Computed values

formula & case & method & remark & result \\
\hline
a-HfO$_{2}$ (6.7 F/nm²) & Cl atom (bonded to B) of intact adsorbed BCl3, areal coverage of 0.84 per square nanometer & r2SCAN ΔSCF on r2SCAN+rVV10 geometries & not checked against measurements; one small patch, and a learned potential made the glass; the surface is metastable, as it has a lower form & E$_{B}$(Cl 2p3/2) − E$_{B}$(Cl 2p3/2, Cl bonded to B in BCl$_{3}$ gas) -2.32 eV; Cl 2p3/2 BE shift, initial-state part (reference: Cl bonded to B in gas-phase BCl$_{3}$) -1.00 eV; core-hole screening part of the Cl 2p3/2 CLS relative to Cl bonded to B in an isolated BCl$_{3}$ molecule -1.32 eV \\
Si(100)-(2×1), with one H on each dimer atom & Cl atom (bonded to Mo; Cl-Mo 2.25 Å; one of 2 alike) of intact adsorbed MoOCl4, coverage 0.85 per nm² & PBEsol ΔSCF on r2SCAN+rVV10 geometries & not checked against measurements; partly dissociated, with a bond stretched by over 18%; at best metastable, as a reacted form is lower; a bond of the surface opens; less sure, as electrons probably drifted into a level that the hole pulls down & E$_{B}$(Cl 2p3/2) − E$_{B}$(Cl 2p3/2, Cl bonded to Mo in MoOCl$_{4}$ gas) -2.32 eV \\